{"compound": "C16H12CdN2O8", "space_group": "P2/c", "method": "r2SCAN+rVV10", "K/G": 2.58, "longitudinal wave speed c_L [km/s]": 3.87, "transverse speed of sound [km/s]": 1.95, "average speed of sound [km/s]": 2.19, "θ_D [K]": 298, "theoretical minimum κ_L [W/m-K]": 0.90}
{"compound": "TaO(PO4)", "space_group": "Pnma", "method": "r2SCAN shifted to the HSE06 gap", "E_onset (direct absorption, α = 1/μm) [eV]": 4.65, "calculated absorption onset energy minus bandgap [eV]": 0.04, "E_onset (direct absorption, α = 10/μm) [eV]": 5.47, "α at 589 nm (direct transitions only) [per μm]": 0.00, "ideal solar cell efficiency η (thickness L = 0.5 μm, direct absorption) [%]": 0.0}
{"compound": "CdInVCl6", "space_group": "C2", "method": "r2SCAN+U+rVV10", "distance to the convex hull [meV/atom]": 105, "ρ [g cm⁻³]": 3.34}
{"compound": "Y2MgRh3", "space_group": "P-3m1", "method": "r2SCAN meta-GGA", "real part ε_1 of the complex permittivity for 633 nm light": -7.3, "absorptive part ε_2 of the complex permittivity for 633 nm light": 13}
{"compound": "TlAgI3", "space_group": "P21/m", "method": "r2SCAN+rVV10", "wavelength of the dip in reflectivity [nm]": 540, "minimum reflectance of the dip [%]": 9}
{"compound": "SrPtAuGa2", "space_group": "P4/nmm", "method": "r2SCAN meta-GGA", "plasma frequency ω_p [eV]": 4.77, "v_F,rms [×10⁵ m/s]": 6.24, "ρ_0λ product [×10⁻¹⁶ Ω m²]": 14.0, "smallest intraband plasma frequency [eV]": 3.66, "maximum Drude plasma frequency [eV]": 5.23, "resistivity–mean free path product along the best axis [×10⁻¹⁶ Ω m²]": 11.4}
{"compound": "Hf2AgIn3", "space_group": "P4/mmm", "method": "r2SCAN meta-GGA", "mean atomic volume [Å3/atom]": 20.8}
{"compound": "C20H36N4O10", "space_group": "P-1", "method": "HSE06 hybrid DFT", "calculated energy gap [eV]": 6.03}
{"compound": "Y2CuGe3", "space_group": "Fmmm", "method": "r2SCAN meta-GGA", "unscreened free-electron (Drude) plasma energy [eV]": 3.11, "smallest eigenvalue of the unscreened plasma frequency tensor [eV]": 2.88, "lowest plasmon frequency [eV]": 15.37, "solar absorptance of an opaque sample [%]": 47, "visible transmittance T_vis at a film thickness of 10 nm [%]": 20, "hyperbolic window width [eV]": 0.00}
{"compound": "BaSr2CaCu", "space_group": "P4/mmm", "method": "r2SCAN meta-GGA", "calcium electric field gradient (EFG) asymmetry parameter": 0.00, "magnitude of C_Q(Ca) [MHz]": 2.77, "highest Ca NQR frequency [MHz]": 0.594, "V_zz(Cu) [×10²¹ V/m²]": -0.18, "copper electric field gradient (EFG) asymmetry parameter": 0.00, "magnitude of C_Q(Cu) [MHz]": 0.972}
{"compound": "Ba3U2PuO9", "space_group": "Cm", "method": "r2SCAN+U", "Pu-site μ_spin magnitude (incl. SOC) [μ_B]": 4.07, "net μ_spin (SOC) [μB per formula unit]": 7.68}
{"compound": "Y6PdAg5", "space_group": "Cmmm", "method": "r2SCAN meta-GGA", "remark": "metallic, and in good metals electrons carry most of the heat", "K/G": 2.55, "longitudinal wave speed c_L [km/s]": 4.07, "transverse speed of sound [km/s]": 2.06, "average speed of sound [km/s]": 2.31, "θ_D [K]": 241, "theoretical minimum κ_L [W/m-K]": 0.56}
{"compound": "C18H19BrO2", "space_group": "P21", "method": "r2SCAN+rVV10", "first-neighbor distance r(C–H) [angstrom]": 1.08, "first-neighbor distance r(C–O) [angstrom]": 1.21, "shortest C–C distance [angstrom]": 1.34, "first-neighbor distance r(C–Br) [angstrom]": 1.96}
{"compound": "AgNiIrF6", "space_group": "P-31c", "method": "r2SCAN+U", "net spin moment [μB/atom]": 0.00}
{"compound": "Cu2NiGeO4", "space_group": "Fmm2", "method": "r2SCAN+U", "copper 3d occupation number per atom": 9.8, "occupied Cu 3d band center relative to the Fermi level [eV]": -1.03, "nickel 3d occupation number per atom": 8.3, "occupied Ni 3d band center relative to the Fermi level [eV]": -4.68, "germanium 4s occupation number per atom": 0.6, "occupied Ge 4s band center relative to the Fermi level [eV]": -9.87}
{"compound": "C26H24Br2CuN4O8", "space_group": "P-1", "method": "r2SCAN+rVV10", "first-neighbor distance r(C–Br) [angstrom]": 1.90, "first-neighbor distance r(N–Cu) [angstrom]": 1.98}